Calculated properties

We ran HSE06 on a •C≡Si_3 centre near the polar-face 4H-SiC/SiO2 interface (0.9 Å into the 4H-SiC from interface 2, the C face, (000-1), of 4H-SiC against SiO2) (remark: one site in one model; one charge is only metastable; this method failed its lab check) and found that its defect level (+1/0) above E_V of 4H-SiC is -0.14 eV.